1. S2Se2UZr (Pmn2_1): rev-vdW-DF2 (remark: doubtful: it includes the strain energy of another functional's geometry) mixing enthalpy with respect to Pnma USSe and Pnma ZrSSe 33.73 meV per atom